DFT results

formula, system, theory, remark, result, measured
Cu2O (110) covered by YMg (110), -, r²SCAN+rVV10 with HSE06 band edges, this method failed a lab check: a barrier's change between two metals on one substrate, electron barrier 0.36 eV; hole barrier 1.60 eV, -
Ag2BaGeS4 (100) covered by Co2FeAl (111), -, r²SCAN+rVV10 with HSE06 band edges, this method failed a lab check: a barrier's change between two metals on one substrate, electron barrier 1.04 eV; hole barrier 0.59 eV, -
Pm-3m FeNi3(110) on Pm-3m BaSnO3(110), -, r²SCAN+rVV10 with HSE06 band edges, this method failed a lab check: a barrier's change between two metals on one substrate, electron barrier -0.49 eV; hole barrier 3.07 eV, -
amorphous Zn1O0.73N0.18 on monolayer WS2, -, r²SCAN with hybrid band edges, a learned potential made the glass; this method failed its lab check, electron barrier 0.245 eV; hole barrier -0.177 eV, -
Ta on an In2AsP (001) substrate, -, r²SCAN with HSE06 band edges, this method failed a lab check: a barrier's change between two contacts on one III–V crystal; this method failed a lab check: a barrier's change between two nitrides or other such compounds on Si or Ge, electron barrier 0.07 eV; hole barrier 0.68 eV, -
WC on 4H-SiC(000-1), -, r²SCAN with HSE06 band edges, this method failed its lab check, electron barrier 0.90 eV; hole barrier 2.24 eV, "WC on SiC: Schottky barrier for holes = 1.81 eV (p-type, CVD WC); WC on SiC (4H): Schottky barrier for electrons = 1.12 eV (as-deposited contact, average, forward I-V)"
InSb (110) covered by Cr3C2 (001), -, r²SCAN+rVV10 with HSE06 band edges, this method failed a lab check: a barrier's change between two metals on one substrate, electron barrier -0.34 eV; hole barrier 0.43 eV, -
"CoSi2 on Si(111), with segregated W", -, r²SCAN with HSE06 band edges, this method failed its lab check, electron barrier 0.21 eV; hole barrier 0.91 eV, -
MoNi3 on an InAlP2 (110) substrate, -, r²SCAN with HSE06 band edges, this method failed its lab check, electron barrier 0.99 eV; hole barrier 1.24 eV, -
monolayer PtS2/Ni (100) interface, -, r²SCAN+rVV10 with HSE06 band edges, "this method failed a lab check: a barrier's change between two contacts, against spectra", electron barrier 1.209 eV; hole barrier 1.441 eV, -
Cr on a c-BN (110) substrate, -, r²SCAN with HSE06 band edges, this method failed its lab check, electron barrier 2.92 eV; hole barrier 2.86 eV, -
SrGeTeO6 (11-22) covered by Bi (01-12), -, r²SCAN+rVV10 with HSE06 band edges, this method failed a lab check: a barrier's change between two metals on one substrate, electron barrier 1.69 eV; hole barrier 3.56 eV, -
ErGa3 on 4H-SiC(0001), -, r²SCAN with HSE06 band edges, this method failed its lab check; 4f levels left out, electron barrier 1.31 eV; hole barrier 1.82 eV, -
Pt3Sn(111) on HfSiO4(100) (zircon structure), -, r²SCAN+rVV10 with HSE06 band edges, -, electron barrier 3.22 eV, -
YGa on a ZnO (000-1) substrate, -, r²SCAN with HSE06 band edges, this method failed its lab check, electron barrier -0.75 eV; hole barrier 3.25 eV, -
"NiSi2(111) contact to Si(111) in the type-A epitaxial orientation, with selenium substituted for silicon at the interface", 1.95×10¹⁴/cm², HSE, a lone dopant may differ; an idealized interface; the same calculation in r2SCAN failed its lab check, electron barrier 0.33 eV; hole barrier 0.82 eV, -